{"formula": "BN", "sg": "F-43m", "case": "Si on B's site next to a vacancy of N, charge +2", "xc": "r²SCAN", "remark": "such values missed their lab check, which had only other elements", "initial-state chemical shift of the B 1s binding energy with respect to the defect-free host, averaged over 3 atoms located 2.1 Å from the center of the defect [eV]": 1.95}
{"formula": "cubic boron monoarsenide", "case": "substitutional titanium on the boron site, net charge +1 e", "xc": "r²SCAN", "remark": "such values missed their lab check, which had only other elements", "initial-state chemical shift of the B 1s binding energy with respect to the defect-free host, averaged over 3 atoms located 2.7 Å from the center of the defect [eV]": 0.67, "initial-state chemical shift of the B 1s binding energy with respect to the defect-free host, averaged over 5 atoms located 3.6 Å from the center of the defect [eV]": 0.40}